Computed values

Ni8Zn3In3Sn10 (R3m) was studied in r2SCAN, where its ρ equals 8.15 g/cm^3, its energy relative to the most stable decomposition products equals 16 meV atom⁻¹, its cohesive energy of the solid equals 3.56 eV atom⁻¹ and its DOS at E_F equals 0.36 per eV per atom.